compound	symmetry	method	magnetic moment [μ_B/atom]
WO2 (tungsten oxide)	Pbcn	DFT-HSE06	0.0